Computed values

InAl4GaN6 [Pm] | LDA (remark: doubtful: it includes the strain energy of another functional's geometry) | enthalpy of mixing ΔH_mix from the Pm end members InGa5N6 and InAl5N6: -1.513 meV/atom